According to r²SCAN on HSE06 geometries, La on Zr's site next to a vacancy of O in monoclinic ZrO2 [P21/c] (charge 0, spin 1/2, on the O site with 3 Zr at a mean 2.09 Å, about C1 symmetry, nucleus: Zr with 6 O at 2.07 to 2.17 Å, 3.6 Å from the atom with the most spin) (remark: hardly checked against measurements for such a metal; the orbital term is left out, and may be large; the isotropic part lacks core polarization; in a test radical the isotropic part was over 25% off the all-electron value) has a ⁹¹Zr anisotropic hyperfine coupling constant b (A∥ = a + 2b) of -12.5 MHz.